DFT results

| Crystal | Case | Method | Remark | Change in specific resistance relative to the clean grain boundary [fΩ m²] | Resistance–area product (RA) [fΩ m²] | Average reflection probability R [%] | Landauer–Büttiker conductance per unit area [×10¹⁵ S/m²] |
|---|---|---|---|---|---|---|---|
| Mn at the (114)[1-10] Σ9 STGB of fcc Rh | substituting for Rh, 3.26 solute atoms per nm² | r²SCAN + Landauer transport | this method missed its lab check on pure metals' clean boundaries; what a magnetic solute adds depends strongly on the functional; may not be converged | 0.163 | 0.572 | 57.5 | 1.006 |
| Ta at the Σ3 (112)[1-10] symmetric tilt grain boundary in fcc Ir | substituting for Ir, 5.52 solute atoms per nm² | LAK + Landauer transport | the same calculation in r2SCAN missed its lab check on pure metals' clean boundaries; the solute hardly binds there; the solute's site lies off the boundary plane; may not be converged | 0.355 | 0.958 | 65.3 | 0.6818 |
| N at the Σ3 (110) twist grain boundary in bcc W | interstitial, 2.35 solute atoms per nm² | r²SCAN + Landauer transport | this method missed its lab check on pure metals' clean boundaries; the functionals differ widely on the added resistance; may not be converged | -0.040 | 1.47 | 54.1 | 0.3690 |